Simulation summary

orthorhombic Ca3Sn13 (Amm2, no. 38); r²SCAN; formation enthalpy: -0.18 eV/atom
tetragonal V5WMn4 (P4/mmm, no. 123); r²SCAN; formation enthalpy: -0.18 eV/atom